crystal	case	theory	remark	result
amorphous InGaZnO4 of low density (4.75 g/cm³)	O atom (bonded to 1 In and 2 Zn; 3.29 Å from the defect) at interstitial H (charge -1; as H on metal; nearest metals In at 1.7 Å, Zn at 2.8 Å, Ga at 3.6 Å and Ga at 3.8 Å)	HSE06 on r2SCAN geometries	such values missed their lab check; a learned potential made the glass; usually not the lowest form at this charge	¹⁷O QCC (C_Q) 4.74 MHz
indium zinc oxide (amorphous, 1 In per 1 Zn)	O atom (bonded to 2 In and 2 Zn; to 2 In and 1 Zn without the defect; 2.70 Å from the defect) at interstitial H (charge -1; as H on metal; nearest metals Zn at 1.8 Å, In at 1.9 Å, Zn at 2.0 Å, Zn at 3.0 Å and In at 3.1 Å)	LAK on r2SCAN geometries	such values missed their lab check; a learned potential made the glass; it may ionize in a larger cell; usually not the lowest form at this charge	¹⁷O QCC (C_Q) -3.90 MHz
amorphous In2O3 (a-In2O3)	O atom (bonded to 3 In; to 4 In without the defect; 2.90 Å from the defect) at interstitial H (charge -1; as a hydroxyl; nearest metals In at 2.4 Å, In at 2.5 Å, In at 2.6 Å, In at 2.8 Å and In at 3.1 Å)	HSE06 on r2SCAN geometries	such values missed their lab check; a learned potential made the glass; the structure isn't a minimum in HSE06; metals trap two of the electrons, and in HSE06 such forms are almost never as stable as charge +1; includes a lasting rearrangement of the glass	¹⁷O QCC (C_Q) 5.09 MHz
amorphous In-Ga-Zn-O (In:Ga:Zn = 4:2:3)	O atom (neighbours Zn at 1.95 Å (which has 5 O), In at 2.04 Å (5 O), In at 2.12 Å (6 O); 2.78 Å from the defect) at an O vacancy (charge 0; the missing O was bonded to 4 In; nearest metals In at 2.2 Å, In at 2.2 Å, In at 2.4 Å, In at 2.4 Å and In at 3.1 Å)	DFT-r2SCAN	such values missed their lab check; a learned potential made the glass	¹⁷O QCC (C_Q) 3.53 MHz; electric-field-gradient (EFG) asymmetry η 0.69
amorphous In-Ga-Zn-O (In:Ga:Zn = 5:1:6)	O atom (bonded to 1 In, 1 Ga and 2 Zn; 2.59 Å from the defect) at an O vacancy holding one H (charge -1; as H on metal; the missing O was bonded to 1 In, 1 Ga and 1 Zn; nearest metals In at 1.7 Å, In at 2.0 Å, In at 2.3 Å, Zn at 2.3 Å and Zn at 3.7 Å)	LAK on r2SCAN geometries	such values missed their lab check; a learned potential made the glass; the structure isn't a minimum in HSE06; metals trap two of the electrons, and in HSE06 such forms are almost never as stable as charge +1; the sign means little, as η is near 1	¹⁷O QCC (C_Q) 2.54 MHz
amorphous In-Ga-Zn-O (In:Ga:Zn = 2:1:1)	O atom (bonded to 2 In, 1 Ga and 1 Zn at 1.89 to 2.28 Å), defect-free, melt-quenched sample 2	r2SCAN with semicore states	such values missed their lab check; a learned potential made the glass	¹⁷O QCC (C_Q) -2.02 MHz
indium gallium oxide (amorphous, 1 In per 1 Ga)	O atom (bonded to 3 In and 1 Ga; to 2 In and 1 Ga without the defect; 3.36 Å from the defect) at an O vacancy holding two H (charge +2; as one H on metal and a hydroxyl; the missing O was bonded to 2 In and 1 Ga; nearest metals Ga at 1.9 Å, In at 2.3 Å, In at 2.3 Å, Ga at 3.6 Å and In at 3.7 Å)	LAK on r2SCAN geometries	such values missed their lab check; a learned potential made the glass	¹⁷O QCC (C_Q) -1.72 MHz
gallium zinc oxide (amorphous, 5 Ga per 1 Zn)	O atom (bonded to 4 Ga at 1.91 to 2.13 Å), defect-free, melt-quenched sample 1	DFT-r2SCAN	such values missed their lab check; a learned potential made the glass	¹⁷O QCC (C_Q) 1.60 MHz; electric-field-gradient (EFG) asymmetry η 0.59
amorphous In-Ga-Zn oxide (In:Ga:Zn = 3:1:2)	O atom (bonded to 3 In and 1 Zn; 3.07 Å from the defect) at an O vacancy holding two H (charge +2; as one H on metal and a hydroxyl; the missing O was bonded to 2 In, 1 Ga and 1 Zn; nearest metals In at 2.0 Å, In at 2.2 Å, Ga at 2.2 Å, Zn at 2.9 Å and Ga at 3.4 Å)	DFT-r2SCAN	such values missed their lab check; a learned potential made the glass	¹⁷O QCC (C_Q) 3.05 MHz; electric-field-gradient (EFG) asymmetry η 0.77
amorphous Ga2O3	O atom (bonded to 3 Ga; 2.76 Å from the defect) at an O vacancy holding one H (charge +1; as H on metal; the missing O was bonded to 4 Ga; nearest metals Ga at 1.8 Å, Ga at 2.1 Å, Ga at 2.2 Å, Ga at 2.3 Å and Ga at 3.4 Å)	HSE06 on r2SCAN geometries	such values missed their lab check; a learned potential made the glass	¹⁷O QCC (C_Q) 4.17 MHz
indium zinc oxide (amorphous, 1 In per 2 Zn)	O atom (bonded to 2 In and 2 Zn; 1.49 Å from the defect) at interstitial H (charge +1; as a hydroxyl; nearest metals Zn at 2.4 Å, Zn at 2.6 Å, Zn at 2.6 Å, Zn at 2.6 Å and Zn at 2.7 Å)	DFT-r2SCAN	such values missed their lab check; a learned potential made the glass; the structure isn't a minimum in HSE06	¹⁷O QCC (C_Q) 4.29 MHz; electric-field-gradient (EFG) asymmetry η 0.64